Calculated properties

DFT-PBE gives Sr₂TiRuO₆ (P4/mmm) (under uniaxial strain of +1.5% in the [100] direction) a N(E) within ~0.2 eV of EF of 0.378 states/eV per atom, a strain energy of 1.778 meV per atom and a σ (uniaxial, tension positive) of 3.373 GPa. MACE-MPA-0 (machine-learned potential) predicts that Hg₃SeTe₂ (P3m1) has a bulk modulus of 38 GPa. DFT-PBEsol predicts that orthorhombic perovskite sodium tantalate (Pnma) has a lattice constant a of 5.532 Å, a unit-cell parameter b of 7.787 Å, a c of 5.471 Å, a volumetric mass density of 7.100 g/cm3, a ⟨dNN⟩ of 2.066 Å and a shortest Na nearest-neighbour distance of 2.402 Å. As measured, NaTaO3 (Pnma) has a = 3.88 Å (perovskite, slightly distorted cubic, 298 K, pseudocubic cell, on the paper's own axes) and a density of 7.119 g/cm³ (perovskite type, X-ray cell volume). DFT-r2SCAN gives YAu₄In (F4̄3m) a theoretical Eg of 0.00 eV.